With PBEsol on rescaled r2SCAN geometries (VASP), we obtain for Pb on Si's site at the intrinsic stacking fault on (111) in SiC in F-43m (charge 0, relative to its site in the bulk) (remark: not checked against measurements) a site energy ΔE in a hexagonal (h) stacking environment, 0.3 Å from the centre of the planar defect towards the cation-terminated face of -0.006 eV and a relative defect energy ΔE at a hexagonal (h) site 2.2 Å from the fault mid-plane towards the anion-polar face of -0.038 eV.
Calculations on Sb-doped tetragonal (P42/nmc) ZrO2 with Sb on 6.25% of cation sites and compensating vacancies on 1.56% of O sites (stress-free, one quasi-random Zr30Sb2O63 cell) with DFT-PBEsol (remark: the same calculation in r2SCAN+rVV10 missed its lab check; the tetragonal cell is distorted, and is tetragonal only on average) yield a mean static dielectric constant at fixed strain of 41.1, a minimum principal value of the static relative permittivity tensor at fixed strain of 24.6, an intermediate principal value of the clamped static dielectric tensor of 47.4 and a largest eigenvalue of the static dielectric tensor at fixed strain of 51.4.
With r2SCAN-D4//ωB97X-D3(BJ), we obtain for gaseous TaCl4(dmp) (name: tetrachloro(3-dimethylaminopropyl)tantalum) (remark: not checked against measurements; the ion is at best metastable) an adiabatic ionization energy (AIE) of 7.95 eV.
Calculations on a Ga atom (neighbours O at 1.84, 1.85 and 1.89 Å; H at 1.59 Å; nearest metal In at 2.99 Å; 1.59 Å from the defect) at an O vacancy holding one H (charge +1; as H on metal; the missing O was bonded to 3 In and 1 Ga; nearest metals Ga at 1.8 Å, In at 2.3 Å, In at 2.4 Å, In at 2.8 Å and In at 3.7 Å) in amorphous In-Ga-O with In:Ga = 3:1 with LAK ΔSCF on r2SCAN geometries (remark: not checked against measurements; a learned potential made the glass; without the cell's charged background, about 0.2 eV higher per unit of positive charge) yield a core-electron binding energy shift ΔCEBE of Ga 2p from the Ga mean in the defect-free film of 0.31 eV.
Calculations on an In atom (neighbours O at 2.02, 2.05, 2.06 and 2.13 Å; nearest metal Ga at 3.24 Å; 2.78 Å from the defect) at an O vacancy (charge +1; the missing O was bonded to 2 In and 2 Ga; nearest metals Ga at 1.9 Å, In at 2.3 Å, Ga at 2.5 Å, In at 2.8 Å and In at 3.6 Å) in amorphous In-Ga-Zn oxide (In:Ga:Zn = 2:3:1) with HSE06 on r2SCAN geometries (remark: a learned potential made the glass; it may ionize in a larger cell; this form is never the stable one in HSE06) yield a s-orbital spin population in the atom's PAW sphere of 0.003 electrons, a p component of the local spin magnetization in the PAW sphere of 0.002 electrons and a d-orbital spin population in the atom's PAW sphere of 0.001 electrons.
With r2SCAN+rVV10 on r2SCAN geometries, we obtain for an extra Al atom in amorphous SiO2 of low density (charge 0, mean over cells' lowest sites) (remark: not checked against measurements; the glass is a bond-switching model) a heat of solution relative to bulk Al of 1.82 eV and a formation energy with μ_Al set to the energy of an isolated Al atom of -1.92 eV.
Calculations on the gas-phase dissociative ionization e⁻ + CBr2 → CBr + Br⁺ + 2 e⁻ with ωB97M-V//ωB97X-D3(BJ) yield a 0 K thermochemical limit for the reaction of 14.34 eV.
Calculations on polar orthorhombic (Pca21) Hf0.5Zr0.5O2 with Y on 6.25% of the cation sites and compensating vacancies on 1.56% of the O sites ((111) film at -2% biaxial strain, one quasi-random Hf15Zr15Y2O63 cell, single domain, axis 1 the long one and 3 along the polarization as counted from fluorite) with r2SCAN+rVV10 (remark: not checked against measurements) yield an effective d33 of a film clamped by its substrate, along the film normal of -3.41 pm/V.
With r2SCAN+rVV10, we obtain for the band of the symmetric Hf-O stretch of OH bonded to two Hf (mixed with the symmetric Hf-O stretch of O bonded to two Hf; skeletal bend at Hf bonded to two Cl and three O; one mode per cell) at the reacting site before the step (O)2HfCl2* + H2O → (O)2HfCl(OH)* + HCl (earlier: HfCl4 binds at O-H and loses Cl as HCl, then the grafted group loses Cl as HCl to another O-H) on hydroxylated m-HfO2(-111) (2.3 terminal OH and 2.3 μ-OH per nm²) (1.3 nm² cell) a mean length of the bonds involved in the stretch of 2.127 angstrom and an axial component of the bond's Cartesian interatomic force constant of 6.0 eV/Å².
With DFT-r2SCAN, we obtain for the 24 Zn atoms in amorphous InGaZnO4 with a low mass density of 5.53 g cm⁻³ (defect-free, quenched sample 6) (remark: not checked against measurements; a learned potential made the glass) a mean Zn 1s core-level binding-energy shift in the initial-state approximation for the 20 sites bonded to 4 O, with respect to the mean of all Zn sites of 0.05 eV and a mean Zn 1s core-level binding-energy shift in the initial-state approximation for the 4 sites bonded to 5 O, with respect to the mean of all Zn sites of -0.26 eV.
With DFT-r2SCAN, we obtain for an O atom (bonded to 2 In and 1 Zn; to 2 In, 1 Ga and 1 Zn without the defect; 3.10 Å from the defect) at interstitial H (charge -1; as a hydroxyl; nearest metals Ga at 2.4 Å, Ga at 2.4 Å, Ga at 2.5 Å, In at 2.7 Å and In at 2.9 Å) in amorphous In-Ga-Zn oxide (In:Ga:Zn = 1:4:1) (remark: not checked against measurements; a learned potential made the glass; metals trap two of the electrons, and in HSE06 such forms are almost never as stable as charge +1; includes a lasting rearrangement of the glass; without the cell's charged background, about 0.2 eV higher per unit of positive charge; with the core hole its sign may differ) an O 1s XPS binding energy shift (initial-state approximation) referenced to the mean of all O sites in the defect-free film of -0.65 eV and an O 1s binding energy shift in the initial-state approximation, relative to the same atom without the defect of -0.88 eV.
With DFT-r2SCAN, we obtain for interstitial H in amorphous In-Ga-Zn oxide (In:Ga:Zn = 4:1:1) (174-atom sample no. 6) (remark: a learned potential made the glass; not checked against measurements) a mean energy over all O sites relative to the most stable form found, charge +1 of 1.03 eV and a site-to-site energy standard deviation over all O sites, charge +1 of 0.39 eV.
Calculations on the reaction O-H* + Ta(NMe2)5 → O-Ta(NMe2)4* + HNMe2 (Ta(NMe2)5 = pentakis(dimethylamido)tantalum) on amorphous Al2O3 surface bearing 7.2 OH groups per nm² (1.11 nm² cell) with optB88-vdW//r2SCAN+rVV10 (remark: r2SCAN+rVV10 missed its lab check on barriers; crowded by its periodic images; includes a rearrangement of the surface; one patch of a glass that a learned potential made; other bonds change too; the slab has a lower form) yield an activation energy from the adsorbed state of 0.38 eV.
With DFT-PBEsol, we obtain for Pca2₁ ZrO2 with 6.25% Ge on the cation sites ((111) film at +1% biaxial strain, one quasi-random Zr30Ge2O64 cell, uniform polarization reversal with oxygen crossing the cation planes, through Pbcm) (remark: not checked against measurements) a polarization reversal barrier of 164.5 meV per formula unit, an energy offset of the reversed-polarization state from the starting state, without dopant migration of 5.5 meV per formula unit and a ferroelectric polarization P_s along c, half of the total reversal 2P_s of 77.8 μC cm⁻².
With CCSD(T)//ωB97X-D3(BJ), we obtain for the gas-phase ion-pair formation e⁻ + Hf(NH2)(NMe2) → Hf(NMe2)⁺ + NH2⁻ + e⁻ (remark: not checked against measurements; spin-contaminated) a 0 K thermochemical limit for the reaction of 9.68 eV.
Calculations on substitutional W on the Al site at the (111) intrinsic stacking fault in cubic Al in Fm-3m, no. 225 with r2SCAN (VASP) (remark: this method missed its lab check; a relaxation didn't converge; the reference site may not be converged; no larger than its uncertainty) yield a Δγ per 1% of sites (dilute random solution estimate) of -1.2 mJ/m².